With PET-OMat-S (machine-learned potential), we obtain for NbB4 in C2/m a bulk modulus of 229 GPa.
With DFT-PBEsol, we obtain for the (110) surface plane of tungsten vanadium oxide (WVO4) in I41md, tetragonal (t_film = 4.7 Å) a net moment of 0.17 μB/atom.
With optB88-vdW, we obtain for hafnium trisulfide (HfS3) in P21/m, monoclinic a computed widest gap near the Fermi level of 1.084 eV and a computed gap between filled and empty levels of 1.084 eV. Experimentally, HfS3 (P21/m) has an optical gap of 2.8 eV (ZrSe3 type, optical absorption).
Calculations on ZrCuGeAs in P4/nmm, tetragonal with r2SCAN+SOC (remark: doubtful: it includes the strain energy of another functional's geometry) yield an energy of formation of -0.67 eV/atom.
With vdW-DF2, we obtain for the (001) surface plane of lead ruthenium bismuth oxide (Pb2RuBiO6) in P21/c, monoclinic (t_film = 16.6 Å) (remark: not the ground state) a net moment of 0.29 μB/atom.
Calculations on the (110) surface plane of FeCoNi3 intermetallic in I4mm, tetragonal (t_film = 6.9 Å) with DFT-r2SCAN yield a work function of 4.61 eV.
With DFT-r2SCAN, we obtain for a neutral Bi vacancy (12-fold site) in MgBi2 in C2/m (36-atom cell) (remark: doubtful: the cells may differ in a second way, such as a distortion that only some of them made, so their differences needn't come from the stated change) a mean outward shift of the defect site's first shell of neighbours of -0.068 Å and a largest shift of a host atom of 1.022 Å.
Calculations on Sr2PtIn6 in P-3m1 with PET-OMAD-S (machine-learned potential) yield a volume of 25.2 Å³/atom.
Calculations on Mg3Zn2Sn intermetallic in P4/mmm, tetragonal with DFT-PBEsol yield an energy of formation of -0.08 eV/atom.
Calculations on the point defect V_Ag^0 (site 3 of 7) in silver gallium germanide (Ag14GaGe) in Amm2, orthorhombic (relative to the pure elements, supercell of 32 atoms) with DFT-HSE06 (remark: doubtful: it includes the strain energy of another functional's geometry) yield a defect formation energy of 0.70 eV.
With r2SCAN+D3(BJ)-ATM, we obtain for the (110) surface plane of Nb3Ir4Zn intermetallic in P4/mmm, tetragonal (t_film = 10.1 Å) a work function of 4.58 eV.
With HISS, we obtain for a 2D sheet of Nb3TeCl7 in P-3m1, trigonal (2 layers thick) a computed band gap of 2.01 eV.
Calculations on TiCu5Ag3 intermetallic in Imm2, orthorhombic with DFT-r2SCAN yield a volume of 14.1 Å³/atom.
With r2SCAN+rVV10, we obtain for a neutral H interstitial in Al3BN2P2 in P3m1 (32-atom cell) a density of states within about 0.4 eV of the Fermi level of 0.051 states/eV per atom.
Calculations on rutile-type silica (001) (t_film = 9.4 Å) with DFT-PBEsol yield an electron affinity of 4.31 eV. As measured, SiO2 (phase not stated) has an electron affinity of 0.9 eV.
With PET-MAD-S 1.6 (machine-learned potential), we obtain for Si substituting for C (next to 6 Nb) in TaNb2MoC2 in P3m1 (1 in 8) a substitution energy of 3.39 eV.